Relaxed structures from a DFT study of C on P's site at the P core of the 30° Shockley partial in InP (F-43m)

They can include metastable forms and reference structures, such as a clean host or a free molecule. Learned potentials proposed many of the starting structures, and made any amorphous part.

The defect in the dipole's cell (CIn288P287, net moment 1 μB), relaxed in r2SCAN:
576
Lattice="22.3452 -20.4671 0.9988 21.172 20.4671 -0.9253 0 0 16.707" pbc="T T T"
P 13.007 9.783 -0.405
In 27.545 7.231 -0.251
P 27.522 9.786 -0.255
In 15.435 10.624 -0.278
In 29.917 10.668 -0.34
P 15.467 13.191 -0.255
P 17.88 6.354 -0.227
P 25.143 6.376 -0.192
In 20.294 7.208 -0.19
P 20.28 9.769 -0.207
In 22.692 10.621 -0.202
P 22.7 13.18 -0.164
In 17.893 14.039 -0.176
In 25.108 14.035 -0.198
In 25.207 3.821 -0.129
P 17.967 16.6 -0.086
P 25.138 16.59 -0.115
In 20.394 17.469 -0.061
In 15.54 0.317 0.044
In 22.923 0.412 0.03
C 13.497 -0.459 0.15
In 27.992 -2.987 0.242
In 13.537 -2.675 0.27
P 30.529 -7.238 0.396
P 32.973 -3.75 0.377
In 11.199 -6.499 0.483
In 32.948 -6.337 0.488
P 11.301 -3.987 0.496
P 8.76 -7.258 0.62
In 6.36 -3.005 0.738
In 35.415 -2.948 0.84
P 6.418 -0.444 0.872
In 4.085 0.465 0.994
P 42.956 -0.438 1.092
In 40.563 0.429 1.152
P 4.418 3.001 1.244
P 35.629 -0.404 1.261
In 6.878 3.822 1.302
P 6.928 6.382 1.422
In 35.943 3.908 1.511
P 10.023 -0.632 1.646
P 35.971 6.452 1.553
In 9.373 7.183 1.617
P 11.909 2.857 1.701
P 33.535 3.14 1.705
In 31.142 7.299 1.702
P 31.133 9.841 1.73
In 11.796 10.659 1.665
In 14.29 3.814 1.827
P 14.243 6.376 1.763
P 28.761 6.393 1.831
In 16.665 7.217 1.848
P 16.654 9.78 1.821
In 26.311 10.629 1.839
In 12.413 0.298 1.92
In 28.811 3.836 1.895
P 21.519 6.37 1.904
In 23.928 7.22 1.896
P 23.904 9.777 1.883
In 19.073 10.627 1.878
P 19.093 13.188 1.915
P 26.31 13.183 1.875
In 21.509 14.043 1.933
P 31.288 -0.454 2.027
P 19.169 2.969 1.953
P 26.421 2.969 1.963
In 21.579 3.813 1.971
P 21.57 16.602 2.024
In 23.985 17.468 1.997
P 16.885 -0.429 2.144
P 24.168 -0.444 2.115
In 19.285 0.416 2.115
In 26.563 0.415 2.082
In 21.944 -16.617 2.244
P 19.531 -17.479 2.289
P 22.008 -14.06 2.332
In 24.427 -13.212 2.34
In 21.99 -6.389 2.34
P 14.665 -3.785 2.34
P 21.923 -3.836 2.264
In 17.071 -2.97 2.304
In 24.334 -2.995 2.274
In 33.531 0.67 2.261
In 17.205 -13.175 2.392
P 24.446 -10.652 2.372
P 17.199 -10.625 2.421
In 19.61 -9.784 2.373
In 26.869 -9.812 2.419
P 26.857 -7.25 2.388
P 19.579 -7.231 2.355
In 14.735 -6.337 2.422
P 29.234 -3.842 2.363
In 31.656 -2.973 2.41
In 29.279 -6.405 2.464
In 9.979 -3.094 2.464
P 31.731 -10.701 2.564
In 12.375 -9.795 2.562
P 12.356 -7.251 2.606
P 34.164 -7.227 2.603
In 7.539 -6.429 2.715
In 36.599 -6.41 2.823
P 7.572 -3.883 2.776
In 7.87 0.417 2.8
P 36.66 -3.845 2.91
In 39.11 -3.013 3.01
P 2.979 -0.439 3.096
P 39.37 -0.46 3.227
In 0.591 0.436 3.153
In 36.994 0.395 3.323
P 8.146 2.921 3.378
P 37.108 2.97 3.561
In 10.621 3.675 3.724
P 10.594 6.275 3.723
In 34.775 7.286 3.659
In 32.359 4.004 3.808
P 32.345 6.525 3.795
In 13.001 7.199 3.833
P 13.006 9.778 3.774
In 29.926 10.664 3.832
In 27.549 7.241 3.921
P 27.525 9.794 3.919
In 15.431 10.627 3.899
P 15.457 13.195 3.924
P 15.52 2.96 3.962
P 30.025 2.976 3.972
In 17.939 3.809 4.026
In 25.207 3.821 4.044
P 17.885 6.37 3.951
P 25.148 6.377 3.981
In 20.302 7.218 3.987
P 20.286 9.778 3.968
In 22.7 10.632 3.974
P 22.718 13.192 4.01
In 17.883 14.036 4.005
In 25.129 14.053 3.976
In 30.101 0.404 4.132
P 22.808 2.967 4.066
P 17.947 16.597 4.105
P 25.197 16.614 4.058
In 20.37 17.463 4.12
P 27.727 -0.457 4.208
P 20.557 -0.435 4.192
In 15.654 0.405 4.227
In 22.953 0.415 4.19
P 23.135 -17.474 4.331
In 25.561 -16.616 4.337
In 20.707 -2.984 4.344
P 13.217 -0.435 4.307
In 18.332 -16.615 4.388
P 25.632 -14.058 4.433
In 20.802 -13.202 4.426
P 23.206 -7.242 4.436
In 18.369 -6.386 4.446
P 18.31 -3.837 4.375
P 25.562 -3.849 4.382
In 27.979 -3.003 4.426
P 18.39 -14.055 4.468
In 28.061 -13.218 4.501
P 28.092 -10.653 4.519
P 20.812 -10.644 4.46
In 15.996 -9.769 4.515
In 23.228 -9.8 4.457
P 15.96 -7.219 4.495
In 25.625 -6.406 4.465
In 13.493 -2.973 4.454
P 13.601 -10.642 4.617
In 30.522 -9.813 4.632
P 30.532 -7.235 4.572
P 32.986 -3.746 4.553
In 11.117 -6.341 4.669
In 32.952 -6.336 4.664
P 11.068 -3.759 4.685
P 8.737 -7.254 4.796
In 6.445 -2.997 4.903
In 35.45 -2.989 5.005
P 6.748 -0.438 4.992
In 4.305 0.425 5.132
In 33.563 0.662 5.204
P 42.884 -0.443 5.284
P 35.809 -0.467 5.435
In 40.499 0.434 5.36
P 4.453 2.98 5.409
In 6.898 3.807 5.461
P 6.938 6.371 5.585
In 35.962 3.91 5.664
P 35.976 6.453 5.735
In 9.377 7.181 5.78
In 11.797 10.66 5.841
P 11.848 2.878 5.928
P 33.566 3.116 5.857
P 14.231 6.353 5.946
In 31.136 7.303 5.905
P 31.129 9.842 5.913
In 14.279 3.784 6.028
In 28.802 3.839 6.042
P 28.755 6.394 6.005
In 16.656 7.21 6.026
P 16.65 9.774 5.996
In 26.309 10.623 6.016
P 19.186 2.973 6.127
P 26.413 2.968 6.138
In 21.594 3.819 6.147
P 21.525 6.374 6.08
In 23.933 7.221 6.069
P 23.902 9.776 6.059
In 19.071 10.622 6.054
P 19.096 13.184 6.088
P 26.301 13.176 6.058
In 21.512 14.043 6.104
P 31.453 -0.395 6.2
P 21.577 16.602 6.189
In 23.991 17.477 6.154
P 16.965 -0.436 6.283
P 24.144 -0.446 6.304
In 19.356 0.422 6.268
In 26.533 0.414 6.285
In 21.932 -16.612 6.425
P 21.92 -3.836 6.447
P 19.516 -17.475 6.469
P 22.002 -14.055 6.51
In 24.42 -13.201 6.519
P 24.446 -10.642 6.549
P 19.576 -7.233 6.539
In 21.988 -6.391 6.52
P 14.708 -3.852 6.527
P 29.255 -3.824 6.538
In 17.099 -2.986 6.454
In 24.331 -2.997 6.455
In 12.124 0.386 6.526
In 17.208 -13.172 6.567
P 17.197 -10.621 6.601
In 19.61 -9.786 6.554
In 26.871 -9.804 6.599
P 26.864 -7.241 6.565
In 14.758 -6.401 6.599
In 29.289 -6.392 6.641
In 31.677 -2.931 6.58
P 31.733 -10.703 6.736
In 12.375 -9.814 6.7
P 12.36 -7.27 6.696
P 34.162 -7.227 6.781
In 7.53 -6.448 6.904
In 9.936 -3.1 6.911
In 36.596 -6.408 7.011
P 7.534 -3.903 6.997
P 36.647 -3.842 7.114
In 39.09 -2.995 7.197
P 3.009 -0.427 7.186
In 7.693 0.437 7.23
In 0.615 0.436 7.272
P 39.295 -0.438 7.441
In 36.908 0.469 7.571
P 8.098 2.958 7.582
P 9.946 -0.629 7.74
P 37.098 3.018 7.751
In 34.761 7.293 7.837
P 10.58 6.309 7.91
P 13.007 9.781 7.95
In 10.574 3.726 7.951
In 32.356 3.905 7.96
P 32.354 6.456 7.964
In 13 7.204 8.013
In 29.908 10.648 8.013
P 15.555 2.972 8.145
P 29.996 3.002 8.14
P 17.893 6.385 8.127
In 27.543 7.224 8.102
P 20.284 9.781 8.146
P 27.513 9.777 8.098
In 15.434 10.625 8.076
P 15.467 13.191 8.099
In 30.177 0.46 8.245
P 22.807 2.966 8.249
In 17.965 3.83 8.2
In 25.208 3.819 8.224
P 25.14 6.373 8.161
In 20.31 7.224 8.164
In 22.697 10.627 8.152
P 22.701 13.184 8.189
In 17.893 14.039 8.177
In 25.108 14.036 8.155
P 25.134 16.591 8.238
P 17.966 16.6 8.268
In 20.393 17.469 8.292
P 20.534 -0.432 8.396
P 27.788 -0.438 8.363
In 15.857 0.436 8.39
In 22.934 0.412 8.383
P 23.144 -17.475 8.497
In 25.571 -16.618 8.497
In 20.698 -2.984 8.525
P 13.517 -0.478 8.493
In 18.335 -16.605 8.573
P 25.636 -14.06 8.599
P 18.39 -14.046 8.648
In 20.802 -13.199 8.607
P 20.816 -10.642 8.639
In 23.231 -9.796 8.636
P 23.211 -7.238 8.613
In 18.361 -6.385 8.628
In 25.63 -6.398 8.641
P 18.294 -3.831 8.559
P 25.573 -3.839 8.557
In 13.552 -3.031 8.642
In 27.99 -2.987 8.596
In 28.069 -13.231 8.669
P 28.093 -10.663 8.693
In 15.985 -9.784 8.701
P 15.953 -7.232 8.697
P 30.53 -7.242 8.749
P 32.972 -3.75 8.731
P 13.574 -10.622 8.798
In 30.523 -9.822 8.808
In 11.18 -6.561 8.837
In 32.947 -6.338 8.841
P 11.229 -4.049 8.848
P 8.739 -7.281 8.974
In 6.355 -3.007 9.092
In 35.415 -2.947 9.194
P 6.401 -0.445 9.228
In 4.068 0.466 9.346
P 42.955 -0.437 9.446
In 40.562 0.43 9.505
P 35.628 -0.404 9.614
P 4.415 3.001 9.599
In 6.875 3.823 9.665
P 6.927 6.382 9.778
In 35.942 3.908 9.866
P 35.97 6.452 9.909
P 9.986 -0.64 9.986
In 9.371 7.181 9.981
In 11.796 10.658 10.02
P 11.899 2.909 10.085
P 33.534 3.139 10.059
P 14.245 6.375 10.12
In 31.142 7.293 10.057
P 31.131 9.835 10.085
In 14.309 3.813 10.208
In 28.811 3.834 10.25
P 28.76 6.39 10.185
In 16.667 7.222 10.207
P 16.654 9.784 10.176
P 23.904 9.779 10.238
In 19.073 10.629 10.234
In 26.311 10.629 10.195
P 26.308 13.183 10.229
P 19.181 2.974 10.312
P 26.42 2.968 10.318
In 21.59 3.819 10.327
P 21.523 6.375 10.259
In 23.932 7.223 10.251
P 19.093 13.19 10.269
In 21.509 14.043 10.287
P 31.286 -0.454 10.378
In 26.561 0.414 10.439
P 21.57 16.603 10.378
In 23.984 17.469 10.353
P 16.948 -0.427 10.54
P 24.164 -0.443 10.476
In 12.258 0.398 10.528
In 19.344 0.423 10.494
P 19.53 -17.478 10.641
In 21.943 -16.617 10.597
P 21.924 -3.834 10.622
In 24.335 -2.994 10.63
In 33.529 0.669 10.619
P 22.007 -14.059 10.685
In 17.203 -13.173 10.75
In 24.426 -13.211 10.693
P 24.445 -10.651 10.725
In 19.609 -9.785 10.729
P 19.578 -7.232 10.715
P 26.856 -7.25 10.741
In 21.99 -6.389 10.696
P 29.233 -3.842 10.716
In 17.1 -2.978 10.653
P 17.196 -10.621 10.784
In 26.868 -9.812 10.772
In 14.753 -6.395 10.802
In 29.279 -6.406 10.816
P 14.708 -3.844 10.757
In 9.974 -3.101 10.838
In 31.654 -2.972 10.762
P 31.731 -10.703 10.92
In 12.375 -9.808 10.919
P 12.356 -7.262 10.964
P 34.164 -7.228 10.956
In 7.537 -6.433 11.072
P 7.566 -3.884 11.13
In 36.599 -6.41 11.177
In 7.837 0.424 11.16
P 36.66 -3.845 11.264
In 39.11 -3.013 11.364
P 2.977 -0.439 11.454
In 0.589 0.435 11.508
P 39.371 -0.461 11.581
In 36.994 0.394 11.677
P 8.152 2.923 11.736
P 37.107 2.97 11.915
In 34.776 7.287 12.016
In 10.628 3.677 12.147
P 10.592 6.277 12.092
P 13.006 9.777 12.128
In 32.36 4.003 12.163
P 32.346 6.525 12.151
In 13.001 7.198 12.193
In 29.927 10.664 12.186
P 15.523 2.96 12.333
P 30.026 2.976 12.327
P 17.886 6.371 12.306
P 25.149 6.378 12.337
In 20.302 7.218 12.342
In 27.55 7.241 12.276
P 20.287 9.778 12.323
P 27.525 9.794 12.274
In 15.431 10.627 12.256
In 22.7 10.632 12.329
P 15.457 13.195 12.279
In 25.129 14.053 12.332
P 22.809 2.968 12.425
In 17.941 3.81 12.384
In 25.207 3.822 12.4
P 22.718 13.193 12.365
In 17.883 14.036 12.361
P 25.197 16.614 12.412
In 30.102 0.404 12.485
P 17.947 16.597 12.459
In 20.371 17.462 12.475
P 27.727 -0.457 12.563
P 20.558 -0.433 12.586
In 15.663 0.406 12.602
In 22.955 0.416 12.559
P 23.133 -17.474 12.684
In 18.331 -16.616 12.742
In 25.559 -16.615 12.693
P 18.313 -3.834 12.738
P 25.561 -3.848 12.737
In 20.71 -2.983 12.705
P 18.39 -14.055 12.823
P 25.631 -14.057 12.786
In 20.802 -13.202 12.78
P 20.812 -10.644 12.815
In 23.228 -9.799 12.81
P 23.206 -7.242 12.791
In 18.37 -6.384 12.806
In 25.625 -6.406 12.819
In 13.494 -2.971 12.833
In 27.979 -3.003 12.78
P 13.231 -0.429 12.769
In 28.059 -13.217 12.857
P 28.091 -10.653 12.872
In 15.997 -9.767 12.886
P 15.961 -7.217 12.891
P 30.531 -7.233 12.924
P 32.986 -3.745 12.906
P 13.601 -10.642 12.977
In 30.521 -9.811 12.985
In 11.117 -6.338 13.026
In 32.951 -6.335 13.017
P 11.067 -3.754 13.049
P 8.737 -7.253 13.15
In 6.446 -2.998 13.262
In 35.45 -2.988 13.359
P 6.748 -0.44 13.356
In 4.306 0.425 13.49
P 42.884 -0.444 13.641
In 33.565 0.662 13.552
In 40.5 0.433 13.714
P 35.811 -0.468 13.79
P 4.452 2.98 13.763
In 6.898 3.805 13.82
P 6.938 6.372 13.939
In 35.962 3.91 14.018
P 35.977 6.453 14.09
In 9.374 7.189 14.143
P 33.567 3.115 14.212
In 11.797 10.662 14.195
P 11.87 2.782 14.308
P 14.229 6.347 14.299
In 31.137 7.309 14.26
P 31.132 9.849 14.268
In 14.255 3.775 14.402
In 28.803 3.842 14.396
P 21.521 6.371 14.435
P 28.757 6.397 14.36
In 16.652 7.202 14.384
In 23.93 7.219 14.424
P 16.649 9.769 14.35
P 23.902 9.775 14.414
In 19.069 10.619 14.409
In 26.309 10.624 14.372
P 19.096 13.181 14.442
P 26.303 13.176 14.412
P 19.178 2.97 14.486
P 26.415 2.969 14.494
In 21.585 3.814 14.504
In 21.512 14.041 14.458
P 21.579 16.601 14.543
In 23.992 17.476 14.51
P 31.456 -0.394 14.553
In 19.304 0.418 14.649
In 26.537 0.415 14.642
P 16.907 -0.424 14.691
P 24.149 -0.446 14.667
P 19.517 -17.476 14.821
In 21.931 -16.613 14.778
P 21.92 -3.837 14.807
In 17.078 -2.969 14.803
In 24.331 -2.997 14.812
P 22.002 -14.056 14.863
In 17.209 -13.174 14.924
In 24.42 -13.201 14.872
P 24.447 -10.643 14.902
In 19.611 -9.783 14.91
P 19.578 -7.23 14.898
P 26.865 -7.241 14.918
In 21.989 -6.391 14.876
P 14.679 -3.791 14.934
P 29.256 -3.823 14.891
In 31.678 -2.93 14.933
P 17.2 -10.623 14.964
In 26.871 -9.803 14.952
In 29.289 -6.391 14.994
In 14.741 -6.343 14.98
P 31.731 -10.697 15.091
In 12.376 -9.8 15.057
P 12.359 -7.256 15.054
P 34.162 -7.226 15.134
In 12.309 0.297 15.143
In 7.533 -6.445 15.261
In 9.939 -3.089 15.292
In 36.596 -6.408 15.365
P 7.538 -3.903 15.351
P 36.647 -3.842 15.468
P 3.013 -0.428 15.544
In 39.09 -2.996 15.551
In 0.619 0.435 15.628
In 7.724 0.442 15.586
P 39.296 -0.438 15.796
In 36.909 0.468 15.924
P 8.111 2.965 15.932
P 9.969 -0.622 16.116
P 37.099 3.017 16.104
In 34.762 7.298 16.19
In 10.604 3.714 16.292
In 32.358 3.908 16.313
P 10.583 6.303 16.258
P 32.356 6.458 16.318
In 12.998 7.205 16.363
P 15.518 2.91 16.495
P 29.998 3.003 16.494
In 30.181 0.461 16.598
P 22.806 2.966 16.602
In 17.919 3.787 16.553
P 27.794 -0.437 16.717
P 20.523 -0.433 16.751
P 23.144 -17.475 16.85
In 18.337 -16.608 16.927
In 25.571 -16.618 16.851
P 18.279 -3.821 16.913
P 25.575 -3.84 16.911
In 20.684 -2.985 16.88
P 18.393 -14.05 17.001
P 25.636 -14.06 16.952
In 20.804 -13.2 16.96
In 28.068 -13.231 17.023
P 28.093 -10.663 17.047
P 20.819 -10.643 16.992
In 23.233 -9.796 16.99
P 23.214 -7.239 16.967
In 18.357 -6.371 16.981
In 25.632 -6.398 16.995
In 15.982 -9.77 17.055
P 15.949 -7.218 17.051
P 13.574 -10.617 17.151
In 30.521 -9.817 17.161
